DFT results

HSE06@PBE gives a 2D slab of SnPtS4 (P2/m) (thickness of 2 layers) a calculated smallest direct gap of 2.193 eV.

GGA-PBE gives a neutral hafnium-site vacancy (V_Hf) in HfZr2TiO8 (I-4) (48 atoms per supercell) a net spin magnetisation per cell of 4.002 μ_B and a largest on-site spin moment of 0.591 μ_B.